DFT results

crystal & space group & system & method & remark & Ga 2p core-level shift with respect to the site-averaged pristine bulk value [eV] \\
\hline
β-Ga2O3 & C2/m & In on Ga's site next to interstitial Ga, charge +3, on the Ga site with 4 O at 1.84 to 1.87 Å and the Ga site with 6 O at 1.94 to 2.07 Å, atom: Ga with 4 O at 1.75 to 1.90 Å, part of the defect & PBEsol ΔSCF on r2SCAN geometries & such values missed their lab check, which had only other elements & 1.70 \\